Simulation summary

With SevenNet-0 (machine-learned potential), we obtain for In2ZnSnSe4 (I-42m) a lowest optical-branch frequency at the BZ center (negative for an imaginary mode) of -35.63 cm⁻¹.
With SevenNet-0 (machine-learned potential), we obtain for Ru₂Ba₂O₇ (Fd3̄m) a lowest optical-branch frequency at the BZ center (negative for an imaginary mode) of -57.40 cm⁻¹.
With HSE06, we obtain for Al₂Li₃La (P6/mmm) a lowest optical-branch frequency at the BZ center (negative for an imaginary mode) of 79.46 cm⁻¹.
Calculations on L21 InNi₂U ((001)-plane biaxial strain: +2.4%) with r2SCAN yield a lowest optical-branch frequency at the BZ center (negative for an imaginary mode) of -69.40 cm⁻¹.
Calculations on AuPb₂O₂I (R3̄m) with PBEsol yield a lowest optical-branch frequency at the BZ center (negative for an imaginary mode) of 27.53 cm⁻¹, a mean electronic dielectric constant ε_∞ of 7.607 and a long-wavelength index of refraction (isotropic average) of 2.758.
Calculations on ZnCa₄S₅ (R3̄m) with PET-MAD-S 1.6 (machine-learned potential) yield a lowest optical-branch frequency at the BZ center (negative for an imaginary mode) of 32.46 cm⁻¹.
Calculations on Rh₈V (I4/mmm) with PET-OMAD-S (machine-learned potential) yield a lowest optical-branch frequency at the BZ center (negative for an imaginary mode) of 140.0 cm⁻¹.
Calculations on PdRhV₆ (Pm3̄) with MACE-MPA-0 (machine-learned potential) yield a lowest optical-branch frequency at the BZ center (negative for an imaginary mode) of 95.98 cm⁻¹.
Calculations on In₂AgAu₈ (C2/m) with PET-OMAD-S (machine-learned potential) yield a lowest optical-branch frequency at the BZ center (negative for an imaginary mode) of 38.03 cm⁻¹.
Calculations on NaKRbAs (P6₃mc) with PET-MAD-S 1.6 (machine-learned potential) yield a lowest optical-branch frequency at the BZ center (negative for an imaginary mode) of 47.30 cm⁻¹.
Calculations on AlPtWRu (F4̄3m) with SOGGA yield a lowest optical-branch frequency at the BZ center (negative for an imaginary mode) of 150.8 cm⁻¹.
Calculations on Rh₂Al₂WNb (Imm2) with SevenNet-l3i5 (machine-learned potential) yield a lowest optical-branch frequency at the BZ center (negative for an imaginary mode) of 44.99 cm⁻¹.
Calculations on WMoCo (Imm2) with r2SCAN yield a lowest optical-branch frequency at the BZ center (negative for an imaginary mode) of 38.08 cm⁻¹.
Calculations on CrTa₂ZrC₄ (R3m) with MACE-MPA-0 (machine-learned potential) yield a lowest optical-branch frequency at the BZ center (negative for an imaginary mode) of 89.45 cm⁻¹.
Calculations on MnSnS₃ (P2₁/m) with PET-OMat-S (machine-learned potential) yield a lowest optical-branch frequency at the BZ center (negative for an imaginary mode) of 52.19 cm⁻¹.
With PBEsol, we obtain for Ru2CoAl3 (P4/mmm) a lowest optical-branch frequency at the BZ center (negative for an imaginary mode) of 133.7 cm⁻¹.
Calculations on Ag4SnBi (F-43m) with HSE06 yield a lowest optical-branch frequency at the BZ center (negative for an imaginary mode) of 14.93 cm⁻¹.
With PET-OMat-S (machine-learned potential), we obtain for ZnCuAgY₃Cd₃ (P6̄) a lowest optical-branch frequency at the BZ center (negative for an imaginary mode) of 79.58 cm⁻¹.
With PBEsol, we obtain for CsCdInCl6 (P312) a lowest optical-branch frequency at the BZ center (negative for an imaginary mode) of 45.03 cm⁻¹, a mean electronic dielectric constant ε_∞ of 2.792, a long-wavelength index of refraction (isotropic average) of 1.671 and a birefringence Δn (n_e − n_o) of -0.105.
Calculations on Mn₂Pd₃Co₄ (C2/m) with PBEsol yield a lowest optical-branch frequency at the BZ center (negative for an imaginary mode) of 122.1 cm⁻¹.
With PBEsol, we obtain for Ti₂Sr₂Sb₂OF₂ (I4/mmm) ((001)-plane biaxial strain: +2.25%) a lowest optical-branch frequency at the BZ center (negative for an imaginary mode) of 76.22 cm⁻¹.
With PBEsol, we obtain for TiVInC (P63mc) a lowest optical-branch frequency at the BZ center (negative for an imaginary mode) of 67.51 cm⁻¹.
Calculations on HfSi₆C₇ (Imm2) with PET-OMat-S (machine-learned potential) yield a lowest optical-branch frequency at the BZ center (negative for an imaginary mode) of 102.1 cm⁻¹.
With MACE-MPA-0 (machine-learned potential), we obtain for Sn₂PdAuNi₈ (P3m1) a lowest optical-branch frequency at the BZ center (negative for an imaginary mode) of 32.56 cm⁻¹.
Calculations on Ga₂ZnCuSc₄ (R3̄m) with PET-OMat-S (machine-learned potential) yield a lowest optical-branch frequency at the BZ center (negative for an imaginary mode) of 67.59 cm⁻¹.
With MACE-MPA-0 (machine-learned potential), we obtain for Au₂Pd₆Cr (C2/m) (remark: not the ground state) a lowest optical-branch frequency at the BZ center (negative for an imaginary mode) of 61.27 cm⁻¹.
Calculations on NaGeP (P63mc) with PET-MAD-S 1.6 (machine-learned potential) yield a lowest optical-branch frequency at the BZ center (negative for an imaginary mode) of 52.32 cm⁻¹.
With PBEsol, we obtain for Fe₃CrV₈ (C2/m) a lowest optical-branch frequency at the BZ center (negative for an imaginary mode) of 137.9 cm⁻¹.
Calculations on Pd₂Ta₃ (I4/mmm) with PET-OMAD-S (machine-learned potential) yield a lowest optical-branch frequency at the BZ center (negative for an imaginary mode) of 89.08 cm⁻¹.
Calculations on Al₂NiRuCo₄ (Cmmm) with MACE-MPA-0 (machine-learned potential) yield a lowest optical-branch frequency at the BZ center (negative for an imaginary mode) of 18.32 cm⁻¹.
Calculations on CIN (Pmmn) (at 1.5 GPa) with HSE06+D3 yield a lowest optical-branch frequency at the BZ center (negative for an imaginary mode) of 51.51 cm⁻¹.
Calculations on YCuTe2 (P-3m1) with AM05+U yield a lowest optical-branch frequency at the BZ center (negative for an imaginary mode) of 55.75 cm⁻¹.